First-principles data

* unpassivated a-HfO<sub>2</sub> slab without adsorbates, (dimethylamino)trimethylsilane adsorbed, 1.19 nm² cell: r2SCAN+rVV10 (remark: one patch of a glass that a learned potential made) shortest adsorbate–surface N–Hf distance (N of the adsorbate, Hf of the surface) 2.37 angstrom, adsorption-induced elongation of the molecule's longest-stretched Si-N bond 6 %, Bader charge of the adsorbate 0.08 e